First-principles data

We ran r²SCAN+rVV10 on BaCuBi3 [Pmn21, No. 31] and found that its L* value is 79, its a* coordinate in CIELAB color space is 2, its b* (CIELAB color) is 4 and its chroma C* is 5.
When Sr2ZnIn [Fm-3m, No. 225] is calculated with r2SCAN, the L* value is 82, the a* coordinate in CIELAB color space is -1, the b* (CIELAB color) is -6 and the chroma C* is 6.
We ran r2SCAN on Ca2MgAg3Zn4 [P-4m2, No. 115] and found that its L* value is 93, its a* coordinate in CIELAB color space is -1, its b* (CIELAB color) is 7 and its chroma C* is 7.
We ran r2SCAN on Zr3Pt4 [R-3, No. 148] and found that its L* value is 77, its a* coordinate in CIELAB color space is 1, its b* (CIELAB color) is 6 and its chroma C* is 6.
When MgV4GaC2 [P-6m2, No. 187] is calculated with r2SCAN, the L* value is 76, the a* coordinate in CIELAB color space is -2, the b* (CIELAB color) is 2 and the chroma C* is 3.
We ran r2SCAN on Nb3WIr4 [Pmmm] and found that its L* value is 79, its a* coordinate in CIELAB color space is -2, its b* (CIELAB color) is -3 and its chroma C* is 4.
We ran r2SCAN on La2PdPt2 [Immm] and found that its L* value is 73, its a* coordinate in CIELAB color space is -1, its b* (CIELAB color) is 1 and its chroma C* is 1.
We ran r2SCAN on SrIrGa2 [Pmmn, No. 59] and found that its L* value is 75, its a* coordinate in CIELAB color space is -1, its b* (CIELAB color) is 8 and its chroma C* is 8.